Within transition-state theory on optB88-vdW//r2SCAN+rVV10 (no better than guessing on published processes), the initial uptake of Mo(CO)6 after the inhibitor butanal (100 Pa; a layer with a one-molecule gap in each cell wherever it stays) on bare Mo(110) versus amorphous Si3N4 with 4.3 NH2 and 4.3 NH per nm² (precursor at 10 Pa) (remark: r2SCAN+rVV10 missed its lab check on sticking probabilities; first steps on ideal surfaces, not a film's selectivity; one patch of a glass that a learned potential made; the slab has a lower form; this approach missed its lab check on selectivity) is found to have a base-10 logarithm of the uptake rate on Mo(110) relative to Si₃N₄ at 150 °C of -12.4, a base-10 logarithm of the uptake rate on Mo(110) relative to Si₃N₄ at 250 °C of -10.6 and a base-10 logarithm of the uptake rate on Mo(110) relative to Si₃N₄ at 350 °C of -9.4.